Relaxed structures from a DFT study of these cases, among others:
- the reaction OH(surface) + HF(g) → F(surface) + H2O(g) on a rearranged form of hydroxylated tetragonal SrTiO3(001), SrO-ended, with OH that bridge two Sr and lattice OH, after replacing 0.8 OH per nm² by F
- the reaction OH(surface) + 1/2 F2(g) → F(surface) + 1/2 O2(g) + 1/2 H2(g) on a rearranged form of hydroxylated tetragonal SrTiO3(001), SrO-ended, with OH that bridge two Sr and lattice OH, after replacing 0.8 OH per nm² by F
- the reaction OH(surface) + HF(g) → F(surface) + H2O(g) on a rearranged form of hydroxylated tetragonal SrTiO3(001), SrO-ended, with OH that bridge two Sr and lattice OH, after replacing 1.7 OH per nm² by F
- the reaction OH(surface) + 1/2 F2(g) → F(surface) + 1/2 O2(g) + 1/2 H2(g) on a rearranged form of hydroxylated tetragonal SrTiO3(001), SrO-ended, with OH that bridge two Sr and lattice OH, after replacing 1.7 OH per nm² by F
- the removal of one surface atom as SrF2(g) on a rearranged form of hydroxylated tetragonal SrTiO3(001), SrO-ended, with OH that bridge two Sr and lattice OH, after replacing 1.7 OH per nm² by F
- the reaction OH(surface) + HF(g) → F(surface) + H2O(g) on a rearranged form of hydroxylated tetragonal SrTiO3(001), SrO-ended, with OH that bridge two Sr and lattice OH, after replacing 3.3 OH per nm² by F
- the reaction OH(surface) + 1/2 F2(g) → F(surface) + 1/2 O2(g) + 1/2 H2(g) on a rearranged form of hydroxylated tetragonal SrTiO3(001), SrO-ended, with OH that bridge two Sr and lattice OH, after replacing 3.3 OH per nm² by F
- the removal of one surface atom as SrF2(g) on a rearranged form of hydroxylated tetragonal SrTiO3(001), SrO-ended, with OH that bridge two Sr and lattice OH, after replacing 3.3 OH per nm² by F

They can include metastable forms and reference structures, such as a clean host or a free molecule. Learned potentials proposed many of the starting structures, and made any amorphous part.

The surface at one coverage (FH15O63Sr24Ti16), relaxed in r2SCAN+rVV10 with the first 52 atoms held:
119
Lattice="11.0046 0 0 0 11.0046 0 0 0 32" pbc="T T F"
H 7.202 3.811 2.001
H 1.052 4.454 2.002
H 1.699 9.312 2
H 6.559 9.95 2.001
O 7.132 3.881 2.954
O 1.125 4.382 2.954
O 1.627 9.383 2.953
O 6.628 9.88 2.954
H 2.567 8.441 3.75
H 5.689 10.823 3.749
H 8.071 2.937 3.75
H 0.185 5.322 3.752
O 5.189 0.32 4.47
O 8.568 2.433 4.471
O 10.689 5.822 4.472
O 3.065 7.939 4.47
Sr 2.659 0.046 4.571
O 10.838 0.168 4.592
O 2.918 2.586 4.591
Sr 0.096 2.71 4.569
Sr 5.461 2.849 4.569
Sr 2.797 5.41 4.571
Sr 8.16 5.549 4.572
O 5.336 5.67 4.591
O 8.421 8.091 4.593
Sr 5.598 8.211 4.57
Sr 10.963 8.352 4.569
Sr 8.299 10.91 4.571
O 6.912 4.096 6.231
O 1.341 4.164 6.23
O 1.41 9.598 6.231
O 6.843 9.667 6.232
Ti 10.989 0.018 6.427
O 6.875 1.38 6.446
Ti 2.769 2.735 6.428
O 9.629 4.127 6.438
Ti 5.487 5.519 6.428
O 1.373 6.882 6.445
Ti 8.273 8.237 6.431
O 4.128 9.629 6.438
Ti 5.491 0.014 6.511
O 1.373 1.379 6.488
Ti 8.268 2.739 6.513
O 4.128 4.127 6.488
Ti 10.993 5.516 6.512
O 6.875 6.882 6.488
Ti 2.765 8.243 6.513
O 9.63 9.63 6.49
O 4.135 1.363 6.721
O 9.615 1.387 6.721
O 4.112 6.889 6.72
O 9.636 6.866 6.723
Sr 8.224 0.016 8.437
Sr 5.534 2.733 8.435
Sr 10.986 2.78 8.435
O 8.109 2.902 8.388
O 0.144 5.355 8.388
Sr 2.722 5.522 8.436
Sr 8.269 5.475 8.438
Sr 0.029 8.239 8.436
Sr 5.485 8.283 8.436
O 2.607 8.404 8.388
O 5.645 10.859 8.388
Sr 2.77 10.975 8.437
O 2.591 2.912 8.478
O 5.66 5.342 8.48
O 8.091 8.415 8.48
O 0.164 10.849 8.48
O 4.119 1.388 10.157
O 9.64 1.373 10.151
O 4.136 6.873 10.152
O 9.623 6.889 10.153
Ti 10.999 0.006 10.331
Ti 2.757 2.745 10.322
Ti 5.494 5.507 10.331
Ti 8.258 8.248 10.331
O 6.88 1.375 10.354
O 9.627 4.129 10.363
O 1.378 6.877 10.356
O 4.126 9.631 10.362
Ti 5.481 0.023 10.486
O 1.38 1.377 10.473
Ti 8.275 2.728 10.483
O 4.123 4.128 10.469
Ti 10.983 5.526 10.481
O 6.879 6.877 10.468
Ti 2.774 8.232 10.485
O 9.628 9.633 10.463
O 1.393 4.108 10.634
O 6.857 4.146 10.641
O 1.356 9.648 10.642
O 6.895 9.61 10.642
Sr 8.183 0.014 12.31
O 5.328 0.181 12.284
O 8.427 2.569 12.283
Sr 5.582 2.74 12.314
Sr 10.982 2.825 12.302
Sr 8.274 5.436 12.304
Sr 2.669 5.516 12.309
O 10.834 5.682 12.284
O 2.927 8.074 12.284
Sr 0.07 8.239 12.309
Sr 5.484 8.319 12.307
Sr 2.769 10.931 12.311
O 10.691 0.316 12.431
O 5.181 5.81 12.434
O 8.566 7.946 12.43
O 3.077 2.434 12.451
H 2.567 2.93 13.132
H 5.68 5.33 13.159
H 8.072 8.434 13.156
H 0.179 10.827 13.154
F 1.549 3.931 13.814
O 6.67 4.365 13.924
O 7.1 9.399 13.928
O 1.147 9.856 13.926
H 6.66 4.383 14.882
H 7.13 9.361 14.885
H 1.11 9.898 14.883

The surface at one coverage (F2H14O62Sr24Ti16), relaxed in r2SCAN+rVV10 with the first 52 atoms held:
118
Lattice="11.0046 0 0 0 11.0046 0 0 0 32" pbc="T T F"
H 7.202 3.811 2.001
H 1.052 4.454 2.002
H 1.699 9.312 2
H 6.559 9.95 2.001
O 7.132 3.881 2.954
O 1.125 4.382 2.954
O 1.627 9.383 2.953
O 6.628 9.88 2.954
H 2.567 8.441 3.75
H 5.689 10.823 3.749
H 8.071 2.937 3.75
H 0.185 5.322 3.752
O 5.189 0.32 4.47
O 8.568 2.433 4.471
O 10.689 5.822 4.472
O 3.065 7.939 4.47
Sr 2.659 0.046 4.571
O 10.838 0.168 4.592
O 2.918 2.586 4.591
Sr 0.096 2.71 4.569
Sr 5.461 2.849 4.569
Sr 2.797 5.41 4.571
Sr 8.16 5.549 4.572
O 5.336 5.67 4.591
O 8.421 8.091 4.593
Sr 5.598 8.211 4.57
Sr 10.963 8.352 4.569
Sr 8.299 10.91 4.571
O 6.912 4.096 6.231
O 1.341 4.164 6.23
O 1.41 9.598 6.231
O 6.843 9.667 6.232
Ti 10.989 0.018 6.427
O 6.875 1.38 6.446
Ti 2.769 2.735 6.428
O 9.629 4.127 6.438
Ti 5.487 5.519 6.428
O 1.373 6.882 6.445
Ti 8.273 8.237 6.431
O 4.128 9.629 6.438
Ti 5.491 0.014 6.511
O 1.373 1.379 6.488
Ti 8.268 2.739 6.513
O 4.128 4.127 6.488
Ti 10.993 5.516 6.512
O 6.875 6.882 6.488
Ti 2.765 8.243 6.513
O 9.63 9.63 6.49
O 4.135 1.363 6.721
O 9.615 1.387 6.721
O 4.112 6.889 6.72
O 9.636 6.866 6.723
Sr 8.225 0.018 8.437
Sr 5.533 2.735 8.436
Sr 10.987 2.78 8.436
O 8.108 2.902 8.388
O 0.144 5.356 8.388
Sr 2.723 5.521 8.436
Sr 8.27 5.473 8.439
Sr 0.031 8.238 8.436
Sr 5.484 8.283 8.436
O 2.606 8.405 8.388
O 5.645 10.859 8.388
Sr 2.768 10.976 8.438
O 2.591 2.911 8.478
O 5.662 5.345 8.48
O 8.093 8.414 8.479
O 0.16 10.848 8.481
O 4.12 1.387 10.157
O 9.638 1.373 10.152
O 4.136 6.875 10.15
O 9.622 6.889 10.157
Ti 10.999 0.006 10.334
Ti 2.757 2.746 10.323
Ti 5.496 5.509 10.334
Ti 8.259 8.249 10.323
O 6.88 1.375 10.355
O 9.628 4.129 10.363
O 1.378 6.877 10.355
O 4.126 9.631 10.362
Ti 5.481 0.023 10.483
O 1.379 1.377 10.473
Ti 8.276 2.729 10.483
O 4.123 4.129 10.467
Ti 10.984 5.525 10.483
O 6.881 6.879 10.471
Ti 2.774 8.231 10.483
O 9.625 9.631 10.469
O 1.393 4.107 10.634
O 6.857 4.146 10.642
O 1.355 9.649 10.643
O 6.896 9.61 10.634
Sr 8.175 0.015 12.309
O 5.333 0.176 12.284
O 8.427 2.573 12.283
Sr 5.581 2.736 12.316
Sr 10.984 2.825 12.306
Sr 8.275 5.427 12.313
Sr 2.672 5.517 12.31
O 10.835 5.679 12.284
O 2.925 8.074 12.283
Sr 0.078 8.238 12.316
Sr 5.482 8.327 12.306
Sr 2.772 10.93 12.313
O 10.685 0.315 12.43
O 3.076 2.433 12.447
O 5.183 5.817 12.428
O 8.578 7.934 12.447
H 2.569 2.931 13.13
H 8.071 8.433 13.13
H 5.68 5.327 13.152
H 0.178 10.83 13.154
F 1.558 3.932 13.81
F 7.061 9.434 13.81
O 6.652 4.364 13.92
O 1.152 9.864 13.92
H 6.619 4.403 14.877
H 1.123 9.901 14.877

The surface at one coverage (F4H12O60Sr24Ti16), relaxed in r2SCAN+rVV10 with the first 52 atoms held:
116
Lattice="11.0046 0 0 0 11.0046 0 0 0 32" pbc="T T F"
H 7.202 3.811 2.001
H 1.052 4.454 2.002
H 1.699 9.312 2
H 6.559 9.95 2.001
O 7.132 3.881 2.954
O 1.125 4.382 2.954
O 1.627 9.383 2.953
O 6.628 9.88 2.954
H 2.567 8.441 3.75
H 5.689 10.823 3.749
H 8.071 2.937 3.75
H 0.185 5.322 3.752
O 5.189 0.32 4.47
O 8.568 2.433 4.471
O 10.689 5.822 4.472
O 3.065 7.939 4.47
Sr 2.659 0.046 4.571
O 10.838 0.168 4.592
O 2.918 2.586 4.591
Sr 0.096 2.71 4.569
Sr 5.461 2.849 4.569
Sr 2.797 5.41 4.571
Sr 8.16 5.549 4.572
O 5.336 5.67 4.591
O 8.421 8.091 4.593
Sr 5.598 8.211 4.57
Sr 10.963 8.352 4.569
Sr 8.299 10.91 4.571
O 6.912 4.096 6.231
O 1.341 4.164 6.23
O 1.41 9.598 6.231
O 6.843 9.667 6.232
Ti 10.989 0.018 6.427
O 6.875 1.38 6.446
Ti 2.769 2.735 6.428
O 9.629 4.127 6.438
Ti 5.487 5.519 6.428
O 1.373 6.882 6.445
Ti 8.273 8.237 6.431
O 4.128 9.629 6.438
Ti 5.491 0.014 6.511
O 1.373 1.379 6.488
Ti 8.268 2.739 6.513
O 4.128 4.127 6.488
Ti 10.993 5.516 6.512
O 6.875 6.882 6.488
Ti 2.765 8.243 6.513
O 9.63 9.63 6.49
O 4.135 1.363 6.721
O 9.615 1.387 6.721
O 4.112 6.889 6.72
O 9.636 6.866 6.723
Sr 8.223 0.02 8.438
Sr 5.532 2.733 8.438
Sr 10.985 2.781 8.438
O 8.109 2.901 8.388
O 0.143 5.356 8.388
Sr 2.721 5.523 8.438
Sr 8.273 5.474 8.44
Sr 0.03 8.236 8.439
Sr 5.482 8.284 8.438
O 2.608 8.403 8.388
O 5.645 10.859 8.388
Sr 2.771 10.977 8.439
O 2.592 2.91 8.48
O 5.661 5.347 8.48
O 8.094 8.413 8.481
O 0.16 10.849 8.481
O 4.117 1.383 10.157
O 9.636 1.368 10.156
O 4.134 6.87 10.156
O 9.619 6.885 10.157
Ti 11 0.009 10.328
Ti 2.757 2.749 10.328
Ti 5.497 5.511 10.328
Ti 8.259 8.252 10.329
O 6.877 1.378 10.355
O 9.63 4.127 10.361
O 1.375 6.88 10.355
O 4.128 9.629 10.362
Ti 5.48 0.024 10.483
O 1.375 1.377 10.48
Ti 8.274 2.732 10.483
O 4.128 4.126 10.475
Ti 10.983 5.527 10.483
O 6.877 6.879 10.48
Ti 2.772 8.234 10.483
O 9.63 9.628 10.475
O 1.397 4.108 10.635
O 6.859 4.149 10.635
O 6.899 9.611 10.635
O 1.357 9.651 10.636
Sr 8.169 0.022 12.319
O 5.333 0.175 12.282
O 8.421 2.579 12.283
Sr 5.586 2.735 12.32
Sr 10.982 2.834 12.316
Sr 8.276 5.424 12.318
Sr 2.667 5.524 12.319
O 10.836 5.678 12.282
O 2.919 8.081 12.283
Sr 0.084 8.238 12.321
Sr 5.479 8.336 12.317
Sr 2.774 10.927 12.318
O 10.675 0.326 12.445
O 3.078 2.429 12.448
O 5.173 5.828 12.445
O 8.581 7.931 12.447
H 2.571 2.931 13.129
H 5.68 5.328 13.127
H 8.074 8.433 13.128
H 0.177 10.83 13.128
F 1.56 3.938 13.795
F 6.689 4.324 13.797
F 7.063 9.44 13.796
F 1.187 9.827 13.797

The surface at one coverage (F6H10O58Sr24Ti16), relaxed in r2SCAN+rVV10 with the first 52 atoms held:
114
Lattice="11.0046 0 0 0 11.0046 0 0 0 32" pbc="T T F"
H 7.202 3.811 2.001
H 1.052 4.454 2.002
H 1.699 9.312 2
H 6.559 9.95 2.001
O 7.132 3.881 2.954
O 1.125 4.382 2.954
O 1.627 9.383 2.953
O 6.628 9.88 2.954
H 2.567 8.441 3.75
H 5.689 10.823 3.749
H 8.071 2.937 3.75
H 0.185 5.322 3.752
O 5.189 0.32 4.47
O 8.568 2.433 4.471
O 10.689 5.822 4.472
O 3.065 7.939 4.47
Sr 2.659 0.046 4.571
O 10.838 0.168 4.592
O 2.918 2.586 4.591
Sr 0.096 2.71 4.569
Sr 5.461 2.849 4.569
Sr 2.797 5.41 4.571
Sr 8.16 5.549 4.572
O 5.336 5.67 4.591
O 8.421 8.091 4.593
Sr 5.598 8.211 4.57
Sr 10.963 8.352 4.569
Sr 8.299 10.91 4.571
O 6.912 4.096 6.231
O 1.341 4.164 6.23
O 1.41 9.598 6.231
O 6.843 9.667 6.232
Ti 10.989 0.018 6.427
O 6.875 1.38 6.446
Ti 2.769 2.735 6.428
O 9.629 4.127 6.438
Ti 5.487 5.519 6.428
O 1.373 6.882 6.445
Ti 8.273 8.237 6.431
O 4.128 9.629 6.438
Ti 5.491 0.014 6.511
O 1.373 1.379 6.488
Ti 8.268 2.739 6.513
O 4.128 4.127 6.488
Ti 10.993 5.516 6.512
O 6.875 6.882 6.488
Ti 2.765 8.243 6.513
O 9.63 9.63 6.49
O 4.135 1.363 6.721
O 9.615 1.387 6.721
O 4.112 6.889 6.72
O 9.636 6.866 6.723
Sr 8.204 0.023 8.441
Sr 5.551 2.73 8.44
Sr 10.964 2.803 8.436
O 8.11 2.902 8.387
O 0.142 5.358 8.384
Sr 2.719 5.537 8.443
Sr 8.271 5.473 8.447
Sr 0.033 8.221 8.443
Sr 5.484 8.285 8.445
O 2.61 8.4 8.384
O 5.645 10.857 8.386
Sr 2.792 10.955 8.437
O 2.57 2.912 8.477
O 5.658 5.332 8.489
O 8.097 8.427 8.49
O 0.182 10.847 8.478
O 4.117 1.384 10.118
O 9.64 1.369 10.118
O 4.143 6.865 10.148
O 9.614 6.894 10.147
Ti 11.002 0.006 10.289
Ti 2.752 2.751 10.29
Ti 5.494 5.512 10.339
O 1.377 6.878 10.34
Ti 8.26 8.25 10.34
O 6.879 1.375 10.379
O 9.628 4.136 10.369
O 4.128 9.621 10.369
Ti 5.459 0.027 10.499
O 1.377 1.375 10.549
Ti 8.294 2.73 10.5
O 4.121 4.103 10.504
Ti 10.986 5.543 10.498
O 6.879 6.877 10.481
Ti 2.767 8.219 10.499
O 9.634 9.654 10.504
O 1.395 4.104 10.644
O 1.356 9.652 10.645
O 6.861 4.142 10.654
O 6.895 9.613 10.655
Sr 8.181 0.015 12.311
O 5.288 0.201 12.292
O 8.468 2.553 12.292
Sr 5.573 2.74 12.311
Sr 8.289 5.424 12.328
O 10.831 5.708 12.281
O 2.925 8.05 12.282
Sr 5.465 8.335 12.328
F 10.682 0.319 12.377
F 3.073 2.433 12.377
Sr 0.052 2.842 12.379
Sr 2.639 5.459 12.402
O 5.169 5.821 12.448
O 8.586 7.937 12.447
Sr 0.11 8.301 12.403
Sr 2.698 10.916 12.38
H 5.685 5.324 13.124
H 8.07 8.435 13.123
F 1.462 4.009 13.83
F 6.694 4.305 13.784
F 7.062 9.453 13.783
F 1.291 9.747 13.831

The surface at one coverage (F8H8O56Sr24Ti16), relaxed in r2SCAN+rVV10 with the first 52 atoms held:
112
Lattice="11.0046 0 0 0 11.0046 0 0 0 32" pbc="T T F"
H 7.202 3.811 2.001
H 1.052 4.454 2.002
H 1.699 9.312 2
H 6.559 9.95 2.001
O 7.132 3.881 2.954
O 1.125 4.382 2.954
O 1.627 9.383 2.953
O 6.628 9.88 2.954
H 2.567 8.441 3.75
H 5.689 10.823 3.749
H 8.071 2.937 3.75
H 0.185 5.322 3.752
O 5.189 0.32 4.47
O 8.568 2.433 4.471
O 10.689 5.822 4.472
O 3.065 7.939 4.47
Sr 2.659 0.046 4.571
O 10.838 0.168 4.592
O 2.918 2.586 4.591
Sr 0.096 2.71 4.569
Sr 5.461 2.849 4.569
Sr 2.797 5.41 4.571
Sr 8.16 5.549 4.572
O 5.336 5.67 4.591
O 8.421 8.091 4.593
Sr 5.598 8.211 4.57
Sr 10.963 8.352 4.569
Sr 8.299 10.91 4.571
O 6.912 4.096 6.231
O 1.341 4.164 6.23
O 1.41 9.598 6.231
O 6.843 9.667 6.232
Ti 10.989 0.018 6.427
O 6.875 1.38 6.446
Ti 2.769 2.735 6.428
O 9.629 4.127 6.438
Ti 5.487 5.519 6.428
O 1.373 6.882 6.445
Ti 8.273 8.237 6.431
O 4.128 9.629 6.438
Ti 5.491 0.014 6.511
O 1.373 1.379 6.488
Ti 8.268 2.739 6.513
O 4.128 4.127 6.488
Ti 10.993 5.516 6.512
O 6.875 6.882 6.488
Ti 2.765 8.243 6.513
O 9.63 9.63 6.49
O 4.135 1.363 6.721
O 9.615 1.387 6.721
O 4.112 6.889 6.72
O 9.636 6.866 6.723
Sr 8.201 0.039 8.448
Sr 5.555 2.713 8.446
Sr 10.965 2.804 8.445
O 8.113 2.901 8.384
O 0.139 5.356 8.384
Sr 2.699 5.541 8.447
Sr 8.294 5.451 8.446
Sr 0.053 8.217 8.447
Sr 5.462 8.307 8.445
O 2.612 8.403 8.384
O 5.641 10.859 8.384
Sr 2.792 10.954 8.445
O 2.57 2.925 8.487
O 5.682 5.332 8.487
O 8.072 8.428 8.488
O 0.18 10.835 8.488
O 4.106 1.391 10.11
O 9.649 1.365 10.109
O 4.147 6.867 10.109
O 9.608 6.894 10.109
Ti 11.003 0.003 10.302
Ti 2.755 2.751 10.301
Ti 5.501 5.505 10.302
Ti 8.258 8.253 10.302
O 6.877 1.377 10.358
O 9.627 4.129 10.387
O 1.375 6.879 10.357
O 4.125 9.632 10.388
Ti 5.464 0.043 10.517
Ti 8.293 2.708 10.517
O 4.124 4.13 10.529
Ti 10.967 5.546 10.517
Ti 2.791 8.21 10.517
O 9.627 9.632 10.529
O 1.375 1.377 10.558
O 6.878 6.879 10.558
O 1.389 4.11 10.665
O 6.86 4.146 10.664
O 1.358 9.648 10.665
O 6.892 9.612 10.665
O 5.289 0.244 12.292
O 8.466 2.51 12.293
O 10.792 5.747 12.292
O 2.964 8.012 12.293
F 10.671 0.302 12.382
F 3.082 2.453 12.382
Sr 0.033 2.833 12.385
Sr 5.61 2.811 12.401
Sr 2.643 5.443 12.402
Sr 8.22 5.422 12.384
F 5.169 5.804 12.382
F 8.584 7.954 12.382
Sr 0.108 8.314 12.401
Sr 5.536 8.335 12.385
Sr 2.719 10.924 12.384
Sr 8.145 10.947 12.401
F 1.439 4.024 13.82
F 6.811 4.235 13.819
F 6.942 9.526 13.82
F 1.309 9.737 13.819
